We ran r²SCAN+rVV10 on TaNb3P4 (C2) (remark: doubtful: it includes the strain energy of another functional's geometry) and found that its E_f is -1.10 eV per atom.

We ran r²SCAN+rVV10 on ordered GeSb2Se1.5Te2.5 (Cm) and found that its calculated min. direct gap is 0.517 eV.

When ordered In0.5Ga0.5S (R3m) is calculated with PBE+D3(BJ), the lattice parameter a is 3.724 Å and the length of lattice vector c is 23.69 Å.

When the (100) surface of BaRh2AsP (I4mm) (5.9 Å film) is calculated with PW91, the DOS within ~0.2 eV of E_F is 0.685 states/eV per atom.

We ran PBE+D4 on P_S (site 3 of 4) in Cu5ZnS4Te2 (P3m1) (25% P substitution) and found that its DOS within ~0.4 eV of E_F is 0.448 states/eV per atom.

When a (11-20) slab of ordered Hf0.5Zr0.5N (P-6m2) (6.3 Å thick) is calculated with GGA-PBEsol, the average distance from each atom to its closest neighbor is 2.126 Å, the distance between the top and bottom atomic planes of the slab is 4.697 Å and the smallest interatomic separation is 2.061 Å.

We ran LDA on zinc-blende Si0.5Sn0.5 and found that its cell volume per atom is 26.6 Å3/atom.

We ran PW91 on C_i^{0} in C16 Zr2Ni (I4/mcm) (supercell of 24 atoms, under nickel-rich conditions) (remark: doubtful: it includes the strain energy of another functional's geometry) and found that its ΔE_f is 0.08 eV.

When WGeSi (I4mm) is calculated with rSCAN (remark: doubtful: it includes the strain energy of another functional's geometry), the E_f is -0.07 eV per atom.

When a (010) slab of orthorhombic plumbous fluoride (3.9 Å thick) is calculated with LAK, the VBM depth below vacuum is 7.13 eV.

When a (010) slab of Ta2WMo2 (Fmmm) (6.9 Å thick) is calculated with r²SCAN, the workfunction is 4.82 eV.

We ran GGA-PBE on a (010) slab of ordered Ge0.5Si0.5O2 (P2_1/c) (4.4 Å thick) and found that its CBM depth below vacuum is 5.55 eV.

When MoSi2 (I4/mmm) is measured, the work function is 4.5 eV. When a (0001) slab of beta-moly disilicide (11.0 Å thick) is calculated with HSE06, the workfunction is 4.16 eV.

We ran GGA-PBEsol on Li3GaIn2O6 (C2/m) and found that its E_f is -1.88 eV per atom.

We ran GGA-PBEsol on a (100) slab of Cd2ZnS2Se (Imm2) (6.1 Å thick) and found that its average distance from each atom to its closest neighbor is 2.376 Å, its distance between the top and bottom atomic planes of the slab is 4.360 Å and its smallest interatomic separation is 2.241 Å.

When ordered RbCl0.5I0.5 (P4/mmm) is calculated with revPBE+D3(BJ) (remark: without LO-TO splitting), the highest Γ-point phonon frequency is 119 cm^-1.

When a (100) slab of MgCoO2 (Pmn2_1) (6.6 Å thick) is calculated with GGA-PBE (remark: not the ground state), the E_surf is 0.93 J m⁻².

We ran PW91 on IrPd (P4/mmm) and found that its bulk modulus is 256 GPa.

When a neutral C vacancy in ZrWAlC (P-6m2) (32-atom cell, from the pure elements) is calculated with r²SCAN (remark: doubtful: it includes the strain energy of another functional's geometry), the ΔE_f is 2.15 eV.

When Sb_Se in WVSe2Te2 (P-6m2) (1 of 8 replaced) is calculated with optB86b-vdW (remark: doubtful: it includes the strain energy of another functional's geometry), the ΔE_sub is 1.83 eV.

When the (11-20) surface of GaScN2 (R3m) (9.9 Å film) is calculated with GGA-PBE, the VBM depth below vacuum is 4.20 eV.

When vanadium incorporated on the Mo sublattice (site 1 of 2) in TaMoN2 (P-3m1) (1 of 8 replaced) is calculated with vdW-DF-cx, the DOS within ~0.4 eV of E_F is 0.421 states/eV per atom.

We ran GGA-PBE on ordered Hf0.5Ti0.5O2 (Cm) and found that its lattice parameter a is 12.88 Å, its lattice parameter b is 3.895 Å and its length of lattice vector c is 6.817 Å.

We ran AM05 on La3Sc (Imm2) (remark: doubtful: it includes the strain energy of another functional's geometry) and found that its E_f is 0.07 eV per atom.

When CdCuAl4O8 (F-43m) is calculated with GGA-PBE (remark: doubtful: the average over energy may be far from the value at the Fermi level itself, and can even change the other way), the DOS within ~0.4 eV of E_F is 0.243 states/eV per atom and the spin polarization ratio near the Fermi energy is -74.44 %.

We ran GGA-PBEsol on Sb_Sn in Cd2Sn2GeO8 (P-1) (1 of 4 replaced) (remark: doubtful: it relaxed to a cell whose proportions differ from the given one's by over 8%) and found that its ΔE_sub is 1.14 eV.

We ran GGA-PBE on a (110) slab of AuCu2Sn (Cmcm) (10.0 Å thick) (remark: doubtful: it includes the strain energy of another functional's geometry) and found that its E_surf is 0.48 J m⁻².

When a sheet of ZnAlGaP2I2 is calculated with GGA-PBE, the average two-dimensional elastic modulus E_2D is 20.48 N/m and the mixing energy relative to isostructural ZnAl2P2I2 and ZnGa2P2I2 sheets is -3.649 meV per atom.

When the (110) surface of chalcopyrite LiInTe2 (I-42d) (9.2 Å film) is calculated with GGA-PBE, the CBM depth below vacuum is 3.93 eV.

When a (001) slab of rock-salt holmium(III) nitride (4.8 Å thick) is calculated with MACE-MPA-0 (machine-learned potential), the E_surf is 0.90 J m⁻².

We ran HSE03 on a (11-20) slab of ordered AlP0.5As0.5 (R3m) (4.0 Å thick) and found that its calculated bandgap energy is 2.64 eV.

We ran LDA on ordered Mg0.375Zn0.125Cd0.5S (Pm) and found that its directionally averaged hole effective mass (harmonic mean) is 0.462 m0 and its mixing energy relative to Mg3Zn5S8 and Mg3Cd5S8 in the Pm structure is 6.254 meV per atom.